Simulation summary

tetragonal Zr4RuPd in P4/mmm, no. 123 was studied in DFT (r2SCAN) (remark: metallic, and in good metals electrons carry most of the heat), where its carrier thermal conductivity at room temperature according to the Wiedemann–Franz law equals 22 W/m·K, its B/G equals 2.38, its longitudinal wave velocity equals 5.11 km s⁻¹, its v_t equals 2.65 km s⁻¹, its Debye-averaged speed of sound equals 2.97 km s⁻¹, its Debye temperature (Θ_D) equals 328 K and its minimum lattice thermal conductivity equals 0.80 W/m·K. orthorhombic Zr3Al5 in Pmmm, no. 47 was studied in DFT (r2SCAN), where its R at λ = 450 nm equals 50 %, its R at λ = 550 nm equals 51 %, its R at λ = 633 nm equals 52 % and its R at λ = 650 nm equals 52 %. tetragonal Zr2Cu3 in P4/nmm, no. 129 was studied in DFT (r2SCAN), where its imaginary part of the interband dielectric function at 3 eV equals 14 and its imaginary part of the interband dielectric function at 5 eV equals 11. Within DFT (r2SCAN), tetragonal La2RuPt3Ge4 in P-4m2, no. 115 is found to have an average interband ε₂ between 800 and 2500 nm of 31. monoclinic YScZn3 in C2/m, no. 12 was studied in DFT (r2SCAN), where its real part of the dielectric function at 633 nm equals -8.9 and its imaginary permittivity ε″ at 633 nm equals 18. Within DFT (r2SCAN), tetragonal PrCoIn5 in P4/mmm, no. 123 is found to have a mean Bader effective charge Q_B of Pr of 1.22 e, a mean Bader effective charge Q_B of Co of -0.48 e and a mean Bader effective charge Q_B of In of -0.15 e. Within DFT (r2SCAN), tetragonal ordered BaPd2In0.5Ga1.5 in P-4m2, no. 115 is found to have a real part of the dielectric function at 633 nm of -10 and an imaginary permittivity ε″ at 633 nm of 11. Within r²SCAN+U, hexagonal Co3TiO8 in P6_3mc, no. 186 is found to have a m_n* parallel to the (001) plane of 39 m₀ and a c-axis electron effective mass of 17 m₀.